Simulation summary

monoclinic CuH$_2$K in C2/m, no. 12; r2SCAN; formation energy: -0.20 eV per atom
rhombohedral GaInMg$_3$O$_6$ in R3m, no. 160; LDA; formation energy: -2.61 eV per atom
tetragonal ordered Sr$_5$Mg$_{0.5}$Cd$_{0.5}$ in I4/mmm, no. 139, constrained to the Ca$_{10}$MgCd lattice; v2-sregTM; D(E) averaged from about 0.4 eV below to about 0.4 eV above E$_F$: 1.157 states/eV per atom
orthorhombic O$_4$SbSc in Cmmm, no. 65; r2SCAN; compression modulus: 195 GPa